Simulation summary

Pt$_3$RuGeSi$_3$ (No. 6), at p = 16 GPa | optB88-vdW | average DOS within approximately ±0.2 eV of the Fermi level: 0.211 states/eV per atom
WSiC$_2$ (No. 186), -3% [11$\bar{2}$0] uniaxial strain | PBE | average DOS within approximately ±0.2 eV of the Fermi level: 0.373 states/eV per atom | elastic strain energy: 12.45 meV per atom | axial stress under uniaxial loading (tensile positive): -10.82 GPa
TiVS$_4$ (No. 164) | LAK | average DOS within approximately ±0.2 eV of the Fermi level: 0.198 states/eV per atom | DOS spin polarization near E$_F$: 56.05 % | largest on-site spin moment: 1.145 Bohr magnetons
ScTi6Nb (P-6m2), +3% shear strain between [1-100] and [0001] | PBEsol | average DOS within approximately ±0.2 eV of the Fermi level: 1.124 states/eV per atom | elastic strain energy: 1.711 meV per atom | shear component of the stress tensor: 1.029 GPa
TiPdSi$_2$ (No. 11), at p = 9 GPa | PBEsol | average DOS within approximately ±0.2 eV of the Fermi level: 0.324 states/eV per atom
SrSn$_2$Sb$_2$ (No. 164), fixed SrZn$_2$Sb$_2$ cell | optB88-vdW | average DOS within approximately ±0.2 eV of the Fermi level: 0.383 states/eV per atom
TlInBi$_2$ (No. 123) | SCAN | average DOS within approximately ±0.2 eV of the Fermi level: 0.492 states/eV per atom
WAsI (No. 187) | LDA | average DOS within approximately ±0.2 eV of the Fermi level: 0.737 states/eV per atom
Sm$_2$ZnVO$_6$ (No. 123) | LAK (remark: doubtful) | average DOS within approximately ±0.2 eV of the Fermi level: 0.591 states/eV per atom
HfTiV$_2$Si$_4$ (No. 6) | PBEsol | average DOS within approximately ±0.2 eV of the Fermi level: 0.638 states/eV per atom
Al$_3$NSb$_2$ (No. 119) | PBE | average DOS within approximately ±0.2 eV of the Fermi level: 0.213 states/eV per atom
Pt$_2$CuIn (No. 123) | r2SCAN | average DOS within approximately ±0.2 eV of the Fermi level: 0.261 states/eV per atom | avg. Fermi velocity v$_F$: 6.768 10⁵ m/s